Calculated properties

Task: estimate the HSE result for Na4GaAl2Si3O12Br [Cc].
Answer: computed minimum vertical gap between the valence and conduction bands 5.93 eV

Task: estimate the r²SCAN result for GeSi7 [R-3m].
Answer: computed minimum vertical gap between the valence and conduction bands 0.71 eV

Q: What does HSE give for BiInO4 [Cmmm, No. 65]?
A: The computed minimum vertical gap between the valence and conduction bands is 0.94 eV, the density ρ is 8.12 g/cm^3 and the ΔE vs. competing phases is 55 meV per atom.

Q: What does r²SCANh give for Li2CdGeO4 [Pmn21]?
A: The computed minimum vertical gap between the valence and conduction bands is 4.14 eV, the computed SOC-corrected band gap is 3.98 eV, the density ρ is 4.74 g/cm^3 and the ΔE vs. competing phases is -25 meV per atom.

Task: estimate the r²SCAN result for Gd2Ru2O7 [Fd-3m].
Answer: computed minimum vertical gap between the valence and conduction bands 0.33 eV

Q: What does HSE give for Sr3CdO4 [Cmmm, No. 65]?
A: The computed minimum vertical gap between the valence and conduction bands is 3.73 eV.

Q: What does HSE give for Pb2PoTe [R-3m, No. 166]?
A: The computed minimum vertical gap between the valence and conduction bands is 0.89 eV and the computed SOC-corrected band gap is 0.06 eV.

Q: What does HSE give for ordered Hg0.8Cd0.2Se [I-4m2, No. 119]?
A: The computed minimum vertical gap between the valence and conduction bands is 0.09 eV.